DFT results

When tetragonal intermetallic NbRu3Al2 (P4/mmm) is calculated with r2SCAN, the average atomic basin volume of niobium from Bader analysis is 12.0 Å³, the average atomic basin volume of ruthenium from Bader analysis is 20.6 Å³ and the average atomic basin volume of aluminum from Bader analysis is 5.7 Å³.
We ran r2SCAN on hexagonal rhodium metal (Rh) (P6_3/mmc) and found that its average atomic basin volume of rhodium from Bader analysis is 13.7 Å³.
We ran r2SCAN on monoclinic Ba2AsF7 (C2/c) and found that its average atomic basin volume of barium from Bader analysis is 24.2 Å³, its average atomic basin volume of arsenic from Bader analysis is 14.8 Å³ and its average atomic basin volume of fluorine from Bader analysis is 15.0 Å³.
We ran r2SCAN on trigonal intermetallic Pt3Cu2Au (P-3m1) and found that its average atomic basin volume of platinum from Bader analysis is 16.5 Å³, its average atomic basin volume of copper from Bader analysis is 10.8 Å³ and its average atomic basin volume of gold from Bader analysis is 16.0 Å³.